crystal	space group	case	method	result
B₂O₇Si₂	Pmn2₁	-	harmonic phonons in HSE06 (as a correction to r2SCAN's)	lowest zone-center optical phonon frequency (HSE06, imaginary shown as negative) 90 1/cm; HSE06 hybrid-functional frequency of the top Gamma-point mode excluding the LO shift 1380 1/cm; wavenumber of the softest cell-doubling phonon with the HSE06 hybrid functional (negative when imaginary) 55 1/cm; HSE06 imaginary soft-mode frequency (most negative value, 0 if none) 0 1/cm; HSE06 phonon cutoff frequency ω_max 1394 1/cm; average phonon frequency (HSE06) 636 1/cm
β-aluminium titanate	Cmcm	-	harmonic phonons in HSE06 (as a correction to r2SCAN's)	lowest zone-center optical phonon frequency (HSE06, imaginary shown as negative) 162 1/cm; HSE06 hybrid-functional frequency of the top Gamma-point mode excluding the LO shift 907 1/cm; wavenumber of the softest cell-doubling phonon with the HSE06 hybrid functional (negative when imaginary) 87 1/cm; HSE06 imaginary soft-mode frequency (most negative value, 0 if none) 0 1/cm; phonon ω_max (HSE06) 964 1/cm; average phonon frequency (HSE06) 459 1/cm
IrO₃Sr	Cmcm	element: Sr	harmonic phonons in HSE06 (with PBEsol+U's Born charges)	lowest zone-center optical phonon frequency (HSE06, imaginary shown as negative) 91 1/cm; HSE06 hybrid-functional frequency of the top Gamma-point mode excluding the LO shift 730 1/cm; wavenumber of the softest cell-doubling phonon with the HSE06 hybrid functional (negative when imaginary) -22 1/cm; HSE06 imaginary soft-mode frequency (most negative value, 0 if none) -22 1/cm; phonon ω_max (HSE06) 734 1/cm
MoRuTeTi	P4/nmm	element: Te	harmonic phonons in HSE06 (as a correction to r2SCAN's)	lowest zone-center optical phonon frequency (HSE06, imaginary shown as negative) 106 1/cm; HSE06 hybrid-functional frequency of the top Gamma-point mode excluding the LO shift 296 1/cm; wavenumber of the softest cell-doubling phonon with the HSE06 hybrid functional (negative when imaginary) 73 1/cm; HSE06 imaginary soft-mode frequency (most negative value, 0 if none) 0 1/cm; phonon ω_max (HSE06) 339 1/cm; average phonon frequency (HSE06) 189 1/cm